{"compound": "La8SiGe5", "space_group": "I-4", "system": "neutral La interstitial, 28-atom cell", "method": "hybrid DFT (HSE06)", "density of states within about 0.4 eV of the Fermi level [states/eV per atom]": 0.475}